PET-OMat-S (machine-learned potential) predicts that orthorhombic CoNiP₂ (Pmma) has a Debye temperature from elastic wave velocities of 495.6 K.